DFT results

Calculations on Ta8Cd2C4AsP in No. 44 with optPBE-vdW (remark: doubtful: it includes the strain energy of another functional's geometry) yield an alloy formation enthalpy from the P-6m2 parent compounds Ta4CdC2As and Ta4CdC2P of 3.942 meV per atom.